{"formula": "MnGa", "sg": "P213", "case": "at 5 GPa", "xc": "HSE06", "lowest zone-centre optic mode frequency (negative when imaginary) [cm^-1]": -38.59}
{"formula": "SnMgSe2", "sg": "No. 186", "xc": "r²SCAN+rVV10", "remark": "without LO-TO splitting", "highest Γ-point phonon frequency [cm^-1]": 306}
{"formula": "CaSnSeO6", "sg": "No. 149", "xc": "PBEsol+D3", "average volume per atom [Å^3/atom]": 12.8}
{"formula": "MoN2", "sg": "P-6m2", "case": "at 2.5 GPa", "xc": "r²SCAN", "relative change in volume ΔV/V_0 [%]": -0.735}